First-principles data

- PbTi2SnO6 in P4/mmm: GGA-PBE directional harmonic mean hole mass ⟨1/mh*⟩⁻¹ 0.419 mₑ
- MnVS4 in Cmmm: MACE-MPA-0 (machine-learned potential) compression modulus 76 GPa
- W3MoSi8 in C2/m, pressure: 8 GPa: GGA-PBE cell volume per atom 13 Å3/atom
- NaLaS2 in I41/amd: GGA-PBEsol D_calc 3.789 g/cc, average distance from each atom to its closest neighbor 2.854 Å, unit cell dimension a 5.731 Å, c lattice constant 12.06 Å, La-site bond length averaged over the 6 nearest neighbours 2.863 Å